## rhombohedral LiLa2FeO6 [R-3], Cd replacing Fe, 1 in 4
PBEsol+DMFT results
remark: not the ground state
largest lasting moment of a d shell in the paramagnet: 2.852 μB
largest instantaneous moment of a d shell: 3.119 μB

## trigonal TiPdTe4 [P-3m1]
PBEsol+DMFT results
largest lasting moment of a d shell in the paramagnet: 0.237 μB
largest instantaneous moment of a d shell: 1.567 μB